baddeleyite (ZrO2), chromium substituting for zirconium (Cr_Zr), total magnetic moment 2 μB for q = 0 and 3 μB for q = -1; HSE06 + one-dimensional multiphonon theory (remark: such values missed their lab check badly, and real capture can be far faster); electron capture cross-section σn at 300 K via direct multiphonon emission, defect charge q = 0 before capture 4e-24 cm²; electron capture cross-section σn at 450 K via direct multiphonon emission, defect charge q = 0 before capture 6.4e-23 cm²; electron capture coefficient Cn at 300 K by direct multiphonon capture, initial charge state 0 2.7e-17 cm³/s; Ea of the electron capture cross section around 300 K, defect initially in charge state 0 0.15 eV
ferroelectric orthorhombic HfO2, tantalum substituting for hafnium (Ta_Hf), total magnetic moment 1 μB for q = -4 and 0 μB for q = -5; HSE06 + one-dimensional multiphonon theory (remark: an unsure charge correction; the repulsion is overstated; such values missed their lab check badly, and real capture can be far faster); electron capture cross-section σn at 300 K via direct multiphonon emission, defect charge q = -4 before capture 7e-23 cm²; electron capture cross-section σn at 450 K via direct multiphonon emission, defect charge q = -4 before capture 7.3e-22 cm²; electron capture coefficient Cn at 300 K by direct multiphonon capture, initial charge state -4 5.9e-16 cm³/s; Ea of the electron capture cross section around 300 K, defect initially in charge state -4 0.16 eV